Computed values

compound, space group, case, method, result
titanium cobalt nickel silicide (TiCoNi2Si2), P21/m, -, DFT (PBEsol), bulk modulus 208 GPa
MgPb7Se7S, Cm, -, r2SCAN meta-GGA, formation energy -0.76 eV/atom
Pd2Cu2Ag3 intermetallic, Cm, -, DFT (PBEsol), N(E) within ~0.4 eV of E_F 0.301 states/eV per atom; excess enthalpy over a mechanical mixture of C2/m Pd2Ag5 and C2/m Pd2Cu5 50.33 meV atom⁻¹
HfSn2SiO8, Immm, "neutral missing tin atom, periodic cell with 24 atoms", DFT-LDA, total spin moment m_s of the cell 3.983 μ_B; maximum spin magnetic moment on a single atom 0.358 μ_B